* Mn2FeIn (F-43m): PET-OMat-S (machine-learned potential) (remark: not the ground state) elastic tensor component C11 88.92 GPa, elastic tensor component C12 89.76 GPa, elastic tensor component C44 69.46 GPa
* Y₃O₄Br (P4/mmm): DFT (PBEsol) (remark: doubtful: the cell is unstable against strain in DFT) elastic tensor component C11 186.1 GPa, elastic tensor component C12 65.75 GPa, elastic tensor component C13 18.89 GPa, elastic tensor component C33 85.45 GPa, elastic tensor component C44 -8.15 GPa